Computed values

According to HSEsol, Sr2MnMgO2Se2 (space group Cm) has a hole mass (harmonic mean over directions) of 0.890 m_e and a largest spin moment on one atom of 3.985 μB.
According to r2SCAN+D3(BJ), ZrPt$_3$S$_8$ (space group P$\bar{3}$m1, trigonal) (remark: doubtful) has a hole mass (harmonic mean over directions) of 2.011 m_e.
At the DFT (r2SCAN) level, MgSnCl$_6$ (space group R$\bar{3}$, rhombohedral) shows a hole mass (harmonic mean over directions) of 1.096 m_e.
At the GAM level, ScVO$_4$ (scandium vanadate) (space group Cmcm, orthorhombic) (remark: doubtful) shows a hole mass (harmonic mean over directions) of 2.442 m_e.
According to MS1, ordered In$_{0.5}$Al$_{0.5}$Te (space group Cm, monoclinic) has a hole mass (harmonic mean over directions) of 0.388 m_e.
At the HISS+SOC level, BaZrV$_2$O$_8$ (space group P$\bar{3}$m1, trigonal) (remark: doubtful) shows a hole mass (harmonic mean over directions) of 1.902 m_e.
According to r2SCAN+rVV10, NaLaLiInCl$_6$ (space group R3, rhombohedral) has a hole mass (harmonic mean over directions) of 3.300 m_e.
At the SCAN level, NaAu$_3$TiTe$_4$ (space group P$\bar{4}$3m, cubic) shows a hole mass (harmonic mean over directions) of 0.269 m_e.
At the N12 level, Ca$_2$ScNbO$_6$ (space group Fm$\bar{3}$m, cubic) (remark: doubtful) shows a hole mass (harmonic mean over directions) of 1.339 m_e.
At the r2SCAN+D3(BJ) level, Cs$_2$CaBrClI$_2$ (space group Immm, orthorhombic) (remark: doubtful) shows a hole mass (harmonic mean over directions) of 1.399 m_e.
According to WC, K$_2$Li$_2$SSe (space group P4mm, tetragonal) (remark: doubtful) has a hole mass (harmonic mean over directions) of 1.032 m_e.
According to AM05, Ba$_4$LiAg$_3$P$_4$ (space group Imm2, orthorhombic) has a hole mass (harmonic mean over directions) of 0.145 m_e.